First-principles data

| Formula | Symmetry | Theory | Result |
|---|---|---|---|
| CeAg8Se6 | R-3, #148 | r2SCAN shifted to the HSE06 gap | calculated onset–gap separation (E<sub>onset</sub> − E<sub>gap</sub>) 0.40 eV; photon energy hν at the 10 per micron onset of direct absorption 1.84 eV; direct optical absorption coefficient α at λ = 589 nm 21 per μm; ideal PCE at 0.5 μm absorber thickness (direct transitions only) 21.6 % |
| VPaO<sub>4</sub> | Cmmm | r2SCAN | effective mass of electrons along the crystallographic c axis 2.0 mₑ; electron effective mass m<sub>e</sub>* along the a direction 5.0 mₑ; b-axis electron effective mass 5.7 mₑ |
| Zr<sub>2</sub>ScYN<sub>4</sub> | Imma | r2SCAN | formation energy per atom -2.01 eV/atom |
| Na<sub>2</sub>GeAs<sub>2</sub> | Ibam | r2SCAN+rVV10 | shortest Ge–As distance 2.45 Å; shortest Na–As distance 2.92 Å |